Computed values

We ran RPBE on Si at the Σ11 (332)[1-10] symmetric tilt grain boundary in fcc Al (0.89 solute atoms per nm²) (remark: the same calculation in r2SCAN missed its lab check) and found that its lowest segregation energy E_seg,min with respect to the most stable solute site in bulk Al (negative if bound) is -0.24 eV.